Within r2SCAN, a Zn atom (bonded to 3 O; to 4 O without the defect; 2.68 Å from the defect) at interstitial H (charge -1; as a hydroxyl; nearest metals Ga at 2.5 Å, Ga at 2.6 Å, Zn at 2.7 Å, Zn at 2.7 Å and Zn at 3.0 Å) in amorphous In-Ga-Zn oxide (In:Ga:Zn = 2:1:2) (remark: not checked against measurements; a learned potential made the glass; it may ionize in a larger cell; metals trap two of the electrons, and in HSE06 such forms are almost never as stable as charge +1; includes a lasting rearrangement of the glass; without the cell's charged background, about 0.2 eV higher per unit of positive charge; with the core hole its sign may differ) is found to have an initial-state ΔBE(Zn 1s) vs. the Zn mean in the defect-free film of 0.43 eV and a defect-induced initial-state shift in the Zn 1s binding energy of the same atom of 0.88 eV.
the reaction RhO(acac)* → Rh(acac)* + O* on Rh(211) (acac: acetylacetonate) was studied in RPBE//rev-vdW-DF2, where its forward activation barrier from the adsorbed reactant equals 0.35 eV.
Within LAK on r2SCAN geometries, an O atom (bonded to 1 In, 1 Ga and 1 Zn; 2.62 Å from the defect) at an O vacancy holding one H (charge -1; as H on metal; the missing O was bonded to 2 Ga and 1 Zn; nearest metals In at 2.0 Å, In at 2.1 Å, In at 2.4 Å, Ga at 2.8 Å and Ga at 3.5 Å) in amorphous-phase InGaZnO<sub>4</sub> (remark: such values missed their lab check; a learned potential made the glass; it may ionize in a larger cell; metals trap two of the electrons, and in HSE06 such forms are almost never as stable as charge +1) is found to have an oxygen-17 quadrupolar coupling C_Q of 5.79 MHz.
Within ωB97M-V//PBE0-D3(BJ), the gas-phase reaction SiMe3(NC4H8) + HF → SiMe3F + pyrrolidine (NC4H8: pyrrolidino) (remark: not checked against measurements; the barrier from the reactants' complex may be much higher) is found to have an apparent enthalpy barrier of the single step at 298 K, relative to infinitely separated reactants of 5.9 kJ/mol, a one-step Gibbs activation energy at 298 K and 1 bar with respect to the free reactants of 52 kJ/mol, a one-step Gibbs activation energy at 500 K and 1 bar with respect to the free reactants of 84 kJ/mol and a one-step Gibbs activation energy at 700 K and 1 bar with respect to the free reactants of 117 kJ/mol.
Mg2Cu3Si in P63/mmc (averaged over orientations, single crystal with fully diffuse surfaces) was studied in RPBE + a Boltzmann size-effect model (remark: not checked against measurements; its bulk resistivity comes from a calculation that missed its lab check), where its film resistivity ρ at t = 5 nm, T = 295 K equals 26.4 micro-ohm cm, its film resistivity ρ at t = 10 nm, T = 295 K equals 18.4 micro-ohm cm, its film resistivity ρ at t = 20 nm, T = 295 K equals 14.1 micro-ohm cm and its film resistivity ρ at t = 50 nm, T = 295 K equals 11.3 micro-ohm cm.
The reaction OH* + PhSH → SPh* + H2O (PhSH = benzenethiol) on OH-terminated amorphous Al<sub>2</sub>O<sub>3</sub> (7.2 OH nm⁻²) (1.11 nm² surface unit cell) was studied in r2SCAN+rVV10 (remark: one patch of a glass that a learned potential made; the slab has a lower form), where its Bader atomic charge of the Al atom taking part in the reaction, at the transition state equals 2.58 e, its Bader atomic charge of the O atom taking part in the reaction, at the transition state equals -1.34 e, its Bader atomic charge of the S atom taking part in the reaction, at the transition state equals -0.51 e and its Bader atomic charge of the H atom taking part in the reaction, at the transition state equals 0.59 e.
Within r2SCAN+rVV10, AlMe2Cl adsorbed on bare β-Ga2O3(010) (undissociated, 0.73 molecules/nm²) (remark: not checked against measurements; the surface is metastable, as it has a lower form; at best metastable, as a reacted form is lower in r2SCAN+rVV10) is found to have an E<sub>ads</sub> (vs. ½ [AlMe2Cl]2) of -2.43 eV.
an isolated pair of neutral Ti and La atoms (lowest electronic state found) was studied in scalar-relativistic r2SCAN, where its energy separation of the two lowest-lying electronic configurations found at an internuclear distance of 1.5 Å equals 0.23 eV, its energy separation of the two lowest-lying electronic configurations found at an internuclear distance of 1.6 Å equals 0.01 eV, its energy separation of the two lowest-lying electronic configurations found at an internuclear distance of 1.8 Å equals 0.34 eV and its energy separation of the two lowest-lying electronic configurations found at an internuclear distance of 2.2 Å equals 0.04 eV.